Q: What does r2SCAN meta-GGA give for wurtzite ZnO [P63mc]?
A: The on-site force constant of Zn (softest direction) is 10.8 eV/Å², the on-site force constant of Zn (intermediate direction) is 11.5 eV/Å² and the on-site force constant of Zn (stiffest direction) is 11.5 eV/Å².

Q: What does DFT (PBEsol) give for Zn on Al's site in zinc-blende AlP [F-43m] (charge -1)?
A: The on-site force constant of Zn (in any direction) is 7.2 eV/Å².

Task: estimate the r2SCAN meta-GGA result for interstitial Zn in MgO (charge +2).
Answer: on-site force constant of Zn (in any direction) 23.9 eV/Å²

Task: estimate the HSE06 hybrid DFT result for interstitial Zn in AlAs (charge +2).
Answer: on-site force constant of Zn (in any direction) 5.5 eV/Å²

Q: What does r2SCAN meta-GGA give for Zn on Si's site in 4H-SiC [P63mc] (4H polytype, hexagonal (h) Si site, charge -2)?
A: The on-site force constant of Zn (softest direction) is 13.1 eV/Å², the on-site force constant of Zn (intermediate direction) is 13.6 eV/Å² and the on-site force constant of Zn (stiffest direction) is 13.6 eV/Å².

Q: What does r2SCAN meta-GGA give for a substitutional Zn impurity at the Al site in AlSb (charge -1)?
A: The on-site force constant of Zn (in any direction) is 5.7 eV/Å².

Task: estimate the r2SCAN meta-GGA result for Zn on Si's site in beta-Si3N4 [P63/m] (charge -2).
Answer: on-site force constant of Zn (softest direction) 14.1 eV/Å², on-site force constant of Zn (intermediate direction) 15.8 eV/Å² and on-site force constant of Zn (stiffest direction) 18.9 eV/Å²

Task: estimate the DFT (PBEsol) result for a substitutional Zn impurity at the Be site in wurtzite BeO (neutral).
Answer: on-site force constant of Zn (softest direction) 17.9 eV/Å², on-site force constant of Zn (intermediate direction) 18.6 eV/Å² and on-site force constant of Zn (stiffest direction) 18.6 eV/Å²

Task: estimate the r2SCAN meta-GGA result for interstitial Zn in bixbyite In2O3 [Ia-3] (charge +2).
Answer: on-site force constant of Zn (softest direction) 8.3 eV/Å², on-site force constant of Zn (intermediate direction) 8.3 eV/Å² and on-site force constant of Zn (stiffest direction) 9.5 eV/Å²

Task: estimate the HSE06 hybrid DFT result for interstitial Zn in alpha-Al2O3 [R-3c] (charge +2).
Answer: on-site force constant of Zn (softest direction) 15.8 eV/Å², on-site force constant of Zn (intermediate direction) 15.8 eV/Å² and on-site force constant of Zn (stiffest direction) 29.9 eV/Å²

Task: estimate the r2SCAN meta-GGA result for ZnSe.
Answer: on-site force constant of Zn (in any direction) 6.2 eV/Å²

Q: What does HSE06 hybrid DFT give for Zn on Si's site in diamond cubic Si [Fd-3m] (charge -2)?
A: The on-site force constant of Zn (in any direction) is 9.3 eV/Å².